DFT results

DFT (PBEsol) run on YZn2Ge in P4/mmm, No. 123, +2.4% biaxial strain in the (001) plane finished: wavenumber of the lowest-lying optical phonon at the Brillouin zone centre (negative if imaginary) = 52.28 cm^-1